r2SCAN, of the electrons alone, at long wavelengths gives cubic Ba2ScSbO6 (Fm-3m) a RI of 2.049 and a birefringence δ of 0.000.
r2SCAN0, of the electrons alone, at long wavelengths gives monoclinic SrY2F8 (C2/m) a RI of 1.509 and a birefringence δ of 0.029.
r2SCAN, of the electrons alone, at long wavelengths gives trigonal CTGS (P321) a RI of 1.810 and a birefringence δ of 0.068.
r2SCAN+U, of the electrons alone, at long wavelengths predicts that orthorhombic NiTi11O24 (Immm) has a RI of 2.742 and a birefringence δ of 0.227.
HSE06, on the structure from r2SCAN, of the electrons alone, at long wavelengths predicts that delta-gadolinium pyrosilicate (Pnma) has a RI of 1.754 and a birefringence δ of 0.015.
r2SCAN, of the electrons alone, at long wavelengths gives wolframite-type scandium tantalate (P2/c) a RI of 2.159 and a birefringence δ of 0.099.
Measurements on La2Si2O7 (phase not stated) find a refractive index of 1.752 (at 589 nm, least principal value). HSE06, of the electrons alone, at long wavelengths predicts that H-type La2Si2O7 (P-1) has a RI of 1.799 and a birefringence δ of 0.033.
HSE06, on the structure from r2SCAN+U, of the electrons alone, at long wavelengths predicts that monoclinic CaLaNiTaO6 (Pc) has a RI of 2.080 and a birefringence δ of 0.020.
PBE0, of the electrons alone, at long wavelengths predicts that monoclinic Y5AlSi6O21 (C2) has a RI of 1.722 and a birefringence δ of 0.052.
r2SCAN, of the electrons alone, at long wavelengths predicts that tetragonal ordered Ba0.5Ca0.5H2 (P4/nmm) has a RI of 1.967 and a birefringence δ of 0.009.
HSEsol, of the electrons alone, at long wavelengths gives orthorhombic lanthanum tantalate (Pna21) a RI of 2.106 and a birefringence δ of 0.049.
r2SCAN, of the electrons alone, at long wavelengths predicts that tetragonal Ba2O(O2) (P4/nmm) has a RI of 1.925 and a birefringence δ of 0.108.
r2SCAN, of the electrons alone, at long wavelengths predicts that orthorhombic Na5O2(OH) (Cmc21) has a RI of 1.619 and a birefringence δ of 0.014.
HSE06, on the structure from r2SCAN, of the electrons alone, at long wavelengths predicts that pyrochlore gadolinium zirconate has a RI of 2.046 and a birefringence δ of 0.000.
HSE06, of the electrons alone, at long wavelengths predicts that tetragonal MgNiO2 (P4/m) has a RI of 1.996 and a birefringence δ of 0.034.
HSE06, of the electrons alone, at long wavelengths predicts that monoclinic Mg4Ti3O10 (C2) has a RI of 1.933 and a birefringence δ of 0.157.
r2SCANh, of the electrons alone, at long wavelengths gives tetragonal Sr7PtSn8O24 (P4mm) a RI of 1.966 and a birefringence δ of 0.037.
When GeO2 (hexagonal, P3121) is measured, the size of the birefringence is 0.04. When GeO2 (quartz, P3121) is measured, the refractive index is 1.735. r2SCAN, of the electrons alone, at long wavelengths predicts that monoclinic germanium dioxide (Cm) has a RI of 1.985 and a birefringence δ of 0.092.
Experiment gives Tl2WO4 (phase not stated) a refractive index of 2.08 (at 589 nm). r2SCAN+U, of the electrons alone, at long wavelengths predicts that triclinic thallium tungstate (P-1) has a RI of 2.248 and a birefringence δ of 0.138.
r2SCAN, of the electrons alone, at long wavelengths gives monoclinic Li3BaCaPN4 (P21) a RI of 2.204 and a birefringence δ of 0.057.
r2SCAN0, of the electrons alone, at long wavelengths predicts that SrO2 (I4/mmm) has a RI of 1.702 and a birefringence δ of 0.095.
r2SCAN, of the electrons alone, at long wavelengths predicts that hexagonal Rb2Si4O9 (P63/m) has a RI of 1.640 and a birefringence δ of 0.013.
r2SCAN0, of the electrons alone, at long wavelengths predicts that RbCa23Zr3TaO32 (Fmm2) has a RI of 1.763 and a birefringence δ of 0.007.
r2SCAN, of the electrons alone, at long wavelengths gives Sr7Mg5Si8O28 (P1) a RI of 1.644 and a birefringence δ of 0.016.